Computed values

Crystal & Space group & Case & Functional & Remark & Stored energy of the relaxed damage [eV] \\
\hline
BN & F$\bar{4}$3m & primary B recoil, E$_{PKA}$ = 35.7 eV, one run, T = 0 K, 184 atoms, CN = 4 (N), initial velocity along [-1 -0.72 0.65], 11° off the PKA→bonded neighbor vector, impact parameter b = 0.3 Å to N 1.5 Å ahead & HSE06 on r²SCAN geometries & not checked against measurements & 14.47 \\